{"compound": "Ca3MgHg4As4", "space_group": "P1", "method": "MACE-MPA-0 (machine-learned potential)", "compression modulus [GPa]": 38}
{"compound": "Ti2Mo2Ru", "space_group": "No. 139", "system": "titanium-site zirconium (Zr_Ti), 1 in 10", "method": "r2SCAN+D3(BJ)-ATM", "energy of substitution [eV]": 0.49}
{"compound": "InCdTiCl6", "space_group": "P312", "system": "neutral In interstitial, 27-atom cell", "method": "hybrid DFT (HSE06)", "remark": "doubtful", "calculated maximum gap around the Fermi energy [eV]": 2.012}
{"compound": "Pd2In3", "space_group": "No. 164", "system": "palladium-site iron (Fe_Pd), 1 in 12", "method": "hybrid DFT (HSE06)", "spin polarization P close to the Fermi level [%]": 4.42, "net magnetic moment of the simulation cell (spin only) [Bohr magnetons]": 2.686, "highest spin moment of any atom [Bohr magnetons]": 2.995}
{"compound": "RuRh2NiAl4", "space_group": "Amm2", "system": "neutral Ni-on-Rh antisite (site 1 of 2), 32-atom cell, from the pure elements", "method": "DFT (r2SCAN)", "defect formation energy [eV]": 1.34}
{"compound": "NaPdTl2F6", "space_group": "I4/mmm", "system": "(100) surface, 11.9 Å film", "method": "hybrid DFT (HSE06)", "remark": "doubtful: it includes the strain energy of another functional's geometry", "γ_surf [J/m2]": 0.26}
{"compound": "Zr8Cu(001) surface", "space_group": "No. 139", "system": "8.4 Å film", "method": "vdW-DF3-opt2", "D(E) averaged from about 0.2 eV below to about 0.2 eV above EF [states/eV per atom]": 1.207}
{"compound": "PtSi3P2", "space_group": "No. 1", "system": "silicon-site antimony (Sb_Si) (site 3 of 6), 1 in 24", "method": "hybrid DFT (HSE06)", "calculated maximum gap around the Fermi energy [eV]": 0.911, "calculated highest occupied to lowest unoccupied eigenvalue gap [eV]": 0.000}